Simulation summary

We ran PBEsol on tetragonal Zn2GeSiN4 [#82] and found that its lowest zone-centre optic mode frequency (negative when imaginary) is 172.2 cm⁻¹, its average high-frequency dielectric constant is 5.637, its zero-frequency electronic refractive index (directional average) is 2.374 and its signed birefringence (n_ε − n_ω) is -0.007.
When Sc2TaNbSe8 [C2] is calculated with PET-OMAD-S (machine-learned potential), the lowest zone-centre optic mode frequency (negative when imaginary) is 50.61 cm⁻¹.
We ran PBEsol on hexagonal Al5C3N [#186] (under biaxial strain of +2% in the (0001) plane) and found that its lowest zone-centre optic mode frequency (negative when imaginary) is 80.69 cm⁻¹, its average high-frequency dielectric constant is 7.427 and its zero-frequency electronic refractive index (directional average) is 2.725.
We ran PET-OMat-S (machine-learned potential) on rhombohedral Ba2PdLi [#160] (at the lattice parameters of Ba2NiLi) and found that its lowest zone-centre optic mode frequency (negative when imaginary) is 25.59 cm⁻¹.